{"formula": "trigonal BaMg₂Sb₂", "sg": "P-3m1", "case": "evaluated at temperature T = 600 K", "xc": "r2SCAN+rVV10", "median mean free path of heat-carrying phonons [nm]": 22, "median group velocity of heat-carrying phonons [km s⁻¹]": 1.9, "median relaxation time τ of the heat carriers [ps]": 12}